Computed values

According to r²SCAN+U, orthorhombic ScVO3 [No. 62] has an E_form of -3.20 eV per atom. According to r²SCAN+U+rVV10, orthorhombic Tl3MoCl5 [No. 39] has a volume per atom of 29.0 Å³/atom. According to r²SCAN+U, Na6Ni3Sn7O20 [P-1] (remark: the magnetic order is undecided) has a net magnetization of 0.06 μB/atom. At the r²SCAN+rVV10 level, NaCrBr3 [Pnma] shows a volume per atom of 25.0 Å³/atom. At the HSE level, orthorhombic K2PtSe2 [No. 71] shows a computed E_gap of 1.97 eV. At the r²SCAN+rVV10 level, cubic Cs2HgI4 [No. 227] shows a crystal density of 4.31 g/cm^3, a signed distance to the hull of all other phases (positive above) of 114 meV/atom and an atomisation energy per atom of 2.24 eV per atom. At the r²SCANh level, tetragonal Na2BeGeO4 [No. 82] shows a computed E_gap of 5.65 eV. According to GGA-PBE, monoclinic Fe4O4(P2O7) [No. 5] has a largest site-resolved magnetic moment of 3.48 μ_B, a magnetisation μ_0M of 0.00 T and a lowest energy among non-FM spin configurations, referenced to FM of -435 meV per magnetic atom. According to r²SCAN+rVV10, monoclinic RbAu2Br7 [No. 5] has a crystal density of 5.22 g/cm^3, a signed distance to the hull of all other phases (positive above) of 52 meV/atom and an atomisation energy per atom of 2.41 eV per atom. According to r²SCAN, tetragonal CuGa2PN4 [No. 82] has a computed direct gap E_g^dir of 1.52 eV. At the r²SCAN level, Ta2Ru5IrB [P4/nmm] shows a bulk elastic modulus of 309 GPa. According to r²SCAN+U, monoclinic LiNi4O5 [No. 12] has a net magnetization of 0.00 μB/atom.